Simulation summary

Mo (molybdenum) (Im-3m), interstitial C paired with Cu substituting for Mo, 108-site supercell by PBEsol on rescaled r2SCAN geometries (remark: not checked against measurements; the interaction reaches far, so further shells and periodic images may matter; only an order of magnitude, with no vibrational entropy) => log₁₀ K_eq for the pairing reaction X + Y ⇌ XY at 100 °C (dilute limit, concentrations normalized per host atom) 11.2, log₁₀ K_eq for the pairing reaction X + Y ⇌ XY at 400 °C (dilute limit, concentrations normalized per host atom) 6.3
Al (aluminum) (Fm-3m), interstitial N paired with Co substituting for Al, 108-site supercell by r²SCAN (remark: not checked against measurements; may not be converged with the k-mesh; only an order of magnitude, with no vibrational entropy) => log₁₀ K_eq for the pairing reaction X + Y ⇌ XY at 100 °C (dilute limit, concentrations normalized per host atom) 1.4, log₁₀ K_eq for the pairing reaction X + Y ⇌ XY at 400 °C (dilute limit, concentrations normalized per host atom) 1.2
Cu (copper) (Fm-3m), W–W solute pair (both atoms on Cu lattice sites), 108-site supercell by r²SCAN (remark: not checked against measurements; the interaction reaches far, so further shells and periodic images may matter; only an order of magnitude, with no vibrational entropy) => log₁₀ K_eq for the pairing reaction X + Y ⇌ XY at 100 °C (dilute limit, concentrations normalized per host atom) 15.0, log₁₀ K_eq for the pairing reaction X + Y ⇌ XY at 400 °C (dilute limit, concentrations normalized per host atom) 8.7